DFT results

## Re at the fcc Cu Σ5 (210)[001] symmetric tilt GB, solute at the most compressed Cu site of the GB, 1 atom per 0.86 nm²
r²SCAN results
remark: this method missed its lab check
segregation energy from a substitutional site in bulk Cu (negative if bound): -0.04 eV

## Cu(111)/Si-terminated 3C-SiC(111) coincidence interface containing Ga, solute replacing Cu, d = 1.2 Å from the interface plane, solute density 1/0.72 nm⁻², coincidence cell 13:9, twist 13.9°, ε(SiC) = -1.4%, -1.4%
r²SCAN results
remark: not checked against measurements; an idealized interface, with no sites tried inside the SiC
segregation energy from a substitutional site in bulk Cu (negative if bound): -0.06 eV

## Bi segregated to the coincidence interface between Cu(111) and N-terminated wurtzite AlN(000-1), areal solute density 1/0.72 nm⁻², commensurate 13:9 surface cells, θ = 13.9°, ε(AlN) = -2.2%, -2.2%
PBEsol results
remark: not checked against measurements; an idealized interface, with no sites tried inside the AlN; the cell's two interfaces act on each other across the thin layer; may depend strongly on the coverage
segregation energy from a substitutional site in bulk Cu (negative if bound) (most stable site): -1.95 eV

## Ge at the coincidence interface of Cu(111) with Ti-terminated TiN(111), substituting on the most compressed Cu site, one solute atom per 0.66 nm², matched at 4:3 surface cells, rotated by 30°, TiN strained by -2.4% and -2.4%
r²SCAN results
remark: not checked against measurements; an idealized interface, with no sites tried inside the TiN
segregation energy from a substitutional site in bulk Cu (negative if bound): -0.04 eV

## Mo at the coincidence interface of Cu(111) with Ru(0001), one solute atom per 0.72 nm², matched at 13:12 surface cells, rotated by 16.1°, Ru strained by -2.7% and -2.7%
RPBE results
remark: not checked against measurements; an idealized interface, with no sites tried inside the Ru
segregation energy from a substitutional site in bulk Cu (negative if bound) (most stable site): -1.25 eV